1. monoclinic HfO2 (space group P2_1/c), Y atom occupying a Hf lattice site neighboring a Sc atom occupying a Hf lattice site, q = -1, S = 1/2, approximately C1 symmetry: PBEsol on HSE06 geometries (remark: this charge is never the stable one) N↑ − N↓ summed over all Hf atoms -0.04 electrons, N↑ − N↓ summed over all O atoms 1.05 electrons, N↑ − N↓ summed over all Sc atoms -0.01 electrons, N↑ − N↓ summed over all Y atoms 0.00 electrons
2. monoclinic ZrO2 (space group P21/c), Hf on Zr's site next to Si on Zr's site, charge -1, spin 1/2, about C1 symmetry: DD-PBE0 on HSE06 geometries N↑ − N↓ summed over all Hf atoms 0.01 electrons, N↑ − N↓ summed over all O atoms 0.34 electrons, N↑ − N↓ summed over all Si atoms 0.61 electrons, N↑ − N↓ summed over all Zr atoms 0.04 electrons
3. HfSiO4 (space group I4_1/amd), vacant Hf site neighboring a Si-on-Hf antisite defect, 0 charge state, S = 1, near-C1 symmetry: r2SCAN on HSE06 geometries N↑ − N↓ summed over all Hf atoms -0.02 electrons, N↑ − N↓ summed over all O atoms 2.04 electrons, N↑ − N↓ summed over all Si atoms -0.02 electrons
4. ordered Hf0.5Zr0.5O2 (space group Pc), W atom occupying a Hf lattice site, polar orthorhombic phase, Hf/Zr in alternating (001) planes, q = -2, S = 1, approx. C1 symmetry: PBEsol on HSE06 geometries (remark: this charge is never the stable one) N↑ − N↓ summed over all Hf atoms 0.08 electrons, N↑ − N↓ summed over all O atoms 0.47 electrons, N↑ − N↓ summed over all W atoms 1.39 electrons, N↑ − N↓ summed over all Zr atoms 0.06 electrons